Within r²SCAN on r²SCAN+rVV10 geometries, a Ru atom (bonded to 4 O, and to Ru of the surface) of intact adsorbed RuO4 on clean Ru(0001) (surface coverage 0.99 nm⁻²) (remark: partly dissociated, with a bond stretched by over 18%; at best metastable, as a reacted form is lower) is found to have a ground-state partial charge on Ru from Bader analysis of 1.32 e, a final-state Bader charge of Ru, including the core-hole charge of 0.91 e and a core-hole-induced increase in the adsorbate's Bader electron count (overestimates CT) of 1.15. A surface Ru atom (bonded to 6 Al and 4 Ru, and to Br of the adsorbate; 0.1 Å above the adsorbate-free surface's top heavy atom) beside intact adsorbed HBr on clean (110) surface of RuAl (surface coverage 1.00 nm⁻²) was studied in r²SCAN on r²SCAN+rVV10 geometries (remark: at best metastable, as a reacted form is lower), where its ground-state partial charge on Ru from Bader analysis equals -1.64 e and its final-state Bader charge of Ru, including the core-hole charge equals -1.48 e.